With optB88-vdW//r²SCAN+rVV10, we obtain for the reaction [C4H11O3Si]H* + HfCp(NMe2)3 → [C4H11O3Si]Hf(C5H5)(NMe2)2* + HNMe2 (HfCp(NMe2)3 = (cyclopentadienyl)tris(dimethylamido)hafnium) at a full inhibitor layer of butyltrihydroxysilane (bound by Si(nBu)(OH)3 → SiC4H11O3* + ½ H2; 5.4 per nm²) on clean (110) surface of tungsten (1.48 nm² supercell) (remark: not checked against measurements; from a constrained structure, not a true saddle) a transition-state energy relative to the separated reactants of 4.63 eV and an activation barrier from the adsorbed state of 5.39 eV. With r²SCAN+rVV10, we obtain for the reaction O-[C3H9Si]* + LaCp3 → O-La(C5H5)2* + [C3H9Si]C5H5 (LaCp3 = tris(cyclopentadienyl)lanthanum) at a full inhibitor layer of (dimethylamino)trimethylsilane (bound by SiMe3(NMe2) + H* → SiC3H9* + C2H7N; 2.5 per nm²), less one molecule per cell, on amorphous HfO2 with 6.7×10¹⁴ OH/cm² (1.19 nm² supercell) (remark: not checked against measurements; a spectator ligand has slipped on or left its metal; one patch of a glass that a learned potential made) a transition-state energy relative to the separated reactants of 1.25 eV and an activation barrier from the adsorbed state of 2.53 eV. Calculations on the reaction [C4H9S]* + MoO2(acac)2 → acac* + [C4H9S]MoO2(acac) (MoO2(acac)2 = bis(acetylacetonato)dioxomolybdenum) at a full inhibitor layer of butanethiol (bound by BuSH → C4H9S* + ½ H2; 5.9 per nm²), less one molecule per cell, on clean (110) surface of molybdenum (1.54 nm² supercell) with optB88-vdW//r²SCAN+rVV10 (remark: not checked against measurements; from a constrained structure, not a true saddle; the top may be a constrained point on the way into the layer) yield a transition-state energy relative to the separated reactants of 2.15 eV. Calculations on the reaction Ru(EtCp)2 → C14H17Ru* + H* (by C-H scission; Ru(EtCp)2 = bis(ethylcyclopentadienyl)ruthenium) on clean (10-10) surface of ruthenium (0.92 nm² supercell) with RPBE//r²SCAN+rVV10 (remark: r2SCAN+rVV10 missed its lab check on barriers; crowded by its periodic images; its electronic state is in doubt; r2SCAN+rVV10's magnetism here may be an artefact) yield a transition-state energy relative to the separated reactants of 0.09 eV. With rev-vdW-DF2//r²SCAN+rVV10, we obtain for the reaction Mn(iPr-amd)2 → C16H33MnN4* + H* (by C-H scission; Mn(iPr-amd)2 = bis(N,N'-diisopropylacetamidinato)manganese) on clean (111) surface of copper (1.48 nm² supercell) (remark: r2SCAN+rVV10 missed its lab check on barriers; crowded by its periodic images) a transition-state energy relative to the separated reactants of -0.75 eV. With r²SCAN+rVV10, we obtain for the reaction W(CO)6 → W(CO)5* + CO* at a full inhibitor layer of aniline (bound by aniline → C6H6N* + ½ H2; 4.5 per nm²) on bare TiN(100) (1.78 nm² cell) (remark: not checked against measurements; an unconfirmed saddle) a transition-state energy relative to the separated reactants of 2.06 eV and a ΔE_TS, inhibited minus uninhibited surface, each at its best site of 3.21 eV. Calculations on the reaction O-[C3H9Si]* + TiI4 → O-TiI3* + [C3H9Si]I at a full inhibitor layer of (dimethylamino)trimethylsilane (bound by SiMe3(NMe2) + H* → SiC3H9* + C2H7N; 0.7 per nm²) on methylated amorphous SiO2 (a model of SiOCH), with 2.8 Si-CH3 and 1.4 OH per nm² (1.45 nm² cell) with rev-vdW-DF2//r²SCAN+rVV10 (remark: not checked against measurements; one patch of a glass that a learned potential made; the slab may have a lower form) yield a transition-state energy relative to the separated reactants of 1.67 eV, an activation barrier from the adsorbed state of 2.22 eV, a reaction energy to the adsorbed products, relative to the separated reactants of -0.44 eV and a net reaction energy with reactants and products at infinite separation of -0.01 eV. With rev-vdW-DF2//r²SCAN+rVV10, we obtain for the reaction Ru(acac)2(CO)2 → Ru(acac)(CO)2* + acac* (Ru(acac)2(CO)2 = bis(acetylacetonato)dicarbonylruthenium) on clean (111) surface of platinum (1.67 nm² supercell) (remark: r2SCAN+rVV10 missed its lab check on barriers; a higher saddle may lie on the way; its electronic state is in doubt; the saddle may be that of another motion) a transition-state energy relative to the separated reactants of -1.32 eV. Calculations on the reaction MoCl5 → MoCl5* (in which the surface's O-H bond parts) on GaN(0001) with three OH and one H2O per four surface Ga atoms (1.05 nm² supercell) with optB88-vdW//r²SCAN+rVV10 (remark: r2SCAN+rVV10 missed its lab check on barriers; from a constrained structure, not a true saddle; the polar slab has an unscreened field; the slab has a lower form) yield a transition-state energy relative to the separated reactants of -0.56 eV. With r²SCAN+rVV10, we obtain for the reaction MoCl5 → MoCl4* + Cl* at a full inhibitor layer of phenylphosphonic acid (bound by PhPO3H2 + OH* → PC6H6O3* + H2O; 3.6 per nm²) on amorphous Al2O3 with 7.2×10¹⁴ OH/cm² (1.11 nm² supercell) (remark: not checked against measurements; a higher saddle may lie on the way; an unconfirmed saddle; one patch of a glass that a learned potential made; the slab has a lower form) a transition-state energy relative to the separated reactants of 1.88 eV, an activation barrier from the adsorbed state of 2.84 eV and a ΔE_TS, inhibited minus uninhibited surface, each at its best site of 3.64 eV. Calculations on the reaction O-H* + MoO2Cl2 → O-MoO2Cl* + HCl on Si0.5Ge0.5(100), with OH on each dimer's Si and H on its Ge, on alternate sides of the row (1.22 nm² cell) with rev-vdW-DF2//r²SCAN+rVV10 (remark: r2SCAN+rVV10 missed its lab check on barriers; one random arrangement of the alloy) yield a transition-state energy relative to the separated reactants of -0.18 eV. Calculations on the reaction O-H* + Ru(tmm)(CO)3 → O-Ru(CO)3(tmm·H)* (Ru(tmm)(CO)3 = tricarbonyl(trimethylenemethane)ruthenium) at a full inhibitor layer of ethanol (bound by EtOH + OH* → C2H5O* + H2O; 3.4 per nm²), less one molecule per cell, on amorphous MoO3 with 4.1 OH per nm² (a model of molybdenum's native oxide) (1.46 nm² cell) with r²SCAN+rVV10 (remark: not checked against measurements; a higher saddle may lie on the way; a structure isn't fully relaxed; from a constrained structure, not a true saddle; one patch of a glass that a learned potential made) yield a transition-state energy relative to the separated reactants of 0.01 eV, an activation barrier from the adsorbed state of 0.66 eV and a ΔE_TS, inhibited minus uninhibited surface, each at its best site of -0.04 eV. With rev-vdW-DF2//r²SCAN+rVV10, we obtain for the reaction MoO(OH)(acac)2* + H2 → MoHO(OH)(acac)* + Hacac on AlN(0001), with NH2 on three in four of the top Al atoms and NH3 on the rest, carrying the product of N-H* + MoO2(acac)2 → N-MoO(OH)(acac)2* (1.00 nm² cell) (remark: not checked against measurements; an unconfirmed saddle; the polar slab has an unscreened field; the precursor's own reaction is doubtful; the saddle covers only part of the step) a transition-state energy relative to the separated reactants of 0.81 eV. Calculations on the reaction O-H* + Zr(NMe2)4 → O-Zr(NMe2)3* + HNMe2 (Zr(NMe2)4 = tetrakis(dimethylamido)zirconium) at a full inhibitor layer of aniline (bound by aniline + OH* → C6H6N* + H2O; 2.3 per nm²), less one molecule per cell, on hydroxylated m-ZrO2(-111) with 4.5 bridging OH/nm² (1.33 nm² supercell) with ωB97M-V//r²SCAN+rVV10 (remark: not checked against measurements; other bonds change too) yield a transition-state energy relative to the separated reactants of -2.37 eV, an activation barrier from the adsorbed state of 0.09 eV, a ΔE_TS, inhibited minus uninhibited surface, each at its best site of 0.34 eV, a reaction energy to the adsorbed products, relative to the separated reactants of -2.62 eV and a net reaction energy with reactants and products at infinite separation of -2.57 eV. Calculations on the reaction [C4H9S]* + MoCl5 → Cl* + [C4H9S]MoCl4 at a full inhibitor layer of butanethiol (bound by BuSH → C4H9S* + H*; 3.6 per nm²) on clean CoSi2(111) terminated by a Si-Co-Si trilayer (1.10 nm² supercell) with r²SCAN+rVV10 (remark: not checked against measurements) yield a transition-state energy relative to the separated reactants of -0.04 eV.